Computed values

1. PbS2SeTeZn3 (#6): DFT (LDA) enthalpy of mixing ΔH_mix from the Pm end members PbZn3TeSe3 and PbZn3TeS3 13.92 meV/atom